{"formula": "HfAg3NaS4", "sg": "Ima2", "xc": "PET-MAD-S 1.6 (machine-learned potential)", "bulk modulus [GPa]": 25}
{"formula": "Ni2MnNb", "sg": "I4/mmm", "xc": "GGA-PBEsol", "net moment [μB per atom]": 0.55}
{"formula": "Rb2SiH6", "sg": "Fm-3m", "case": "-3% biaxial strain parallel to (111)", "xc": "r2SCAN0", "calculated smallest direct gap [eV]": 4.680, "energy relative to the unstrained cell [meV/atom]": 3.754, "mean in-plane stress, positive in tension [GPa]": -1.333}
{"formula": "InRuNbSc", "sg": "P4mm", "xc": "GGA-PBEsol", "volume [Å³ per atom]": 18.1}
{"formula": "Bi4Sr4K2RbCs", "sg": "I4mm", "case": "under biaxial strain of +1.6% in the (001) plane, other dimensions fixed", "xc": "GGA-PBEsol", "hole mass (harmonic mean over directions) [m_e]": 0.702, "median energy of the optical transitions [eV]": 2.771, "energy relative to the unstrained cell [meV/atom]": 2.073, "mean in-plane stress, positive in tension [GPa]": 0.468}
{"formula": "Ga2AgCuS3Te", "sg": "Cm", "xc": "GGA-PBEsol", "remark": "doubtful: two programs disagree under PBEsol", "volume [Å³ per atom]": 21.4}
{"formula": "TaW6Mo", "sg": "P4/mmm", "xc": "rev-vdW-DF2", "remark": "doubtful: it includes the strain energy of another functional's geometry", "energy of formation [eV per atom]": -0.06}
{"formula": "Mg2Ti4CN", "sg": "P-3m1", "xc": "SCAN", "density of states within about 0.2 eV of the Fermi level [states/eV per atom]": 0.622}
{"formula": "Mg2SiTe4", "sg": "I-42m", "xc": "optPBE-vdW", "calculated band gap [eV]": 1.50}
{"formula": "87R-SiC", "case": "under biaxial strain of +2.4% in the (0001) plane, other dimensions fixed", "xc": "GGA-PBEsol", "energy relative to the unstrained cell [meV/atom]": 21.40, "mean in-plane stress, positive in tension [GPa]": 13.12}
{"formula": "TiMo3Se6Te2", "sg": "Imm2", "case": "+1.5% biaxial strain in the (010) plane", "xc": "r2SCAN+D3(BJ)", "longest distance from Ti to its first shell of neighbours [Å]": 2.603, "strain normal to the (010) plane [%]": -1.120}
{"formula": "InB3PBi3", "sg": "Pmm2", "xc": "PET-OMAD-S (machine-learned potential)", "shear modulus (Hill average) [GPa]": 37.30, "Young's modulus (Hill average) [GPa]": 94.74, "Poisson's ratio (Hill average)": 0.270, "longitudinal speed of sound in a polycrystal [km/s]": 3.827, "transverse speed of sound in a polycrystal [km/s]": 2.148, "elastic Debye temperature [K]": 259.3}
{"formula": "NbGaO4", "sg": "Pnc2", "xc": "r²SCAN", "transverse speed of sound in a polycrystal [km/s]": 3.605, "elastic Debye temperature [K]": 546.8}
{"formula": "GeAsS3", "sg": "C2/m", "case": "keeping the SiAsS3 lattice", "xc": "HSE", "onset of strong absorption (10 per μm) [eV]": 2.684, "reflectance at 589 nm [%]": 30.37, "refractive index at 589 nm": 3.455, "refractive index at 193 nm": 1.931, "extinction coefficient at 193 nm": 2.090, "observed": "GeAsS3 (amorphous): refractive index = 2.369 (at 632.8 nm, before light exposure, film under 100 nm thick, ellipsometry)"}
{"formula": "CsMg2Cd2As3", "sg": "Pmmm", "case": "on the lattice of CsMg2Zn2As3", "xc": "HSE", "calculated band gap [eV]": 1.11}
{"formula": "Mn2ScB6", "sg": "Immm", "case": "spins antiparallel between neighbouring (010) planes", "xc": "r²SCAN", "net moment [μB per atom]": 0.00}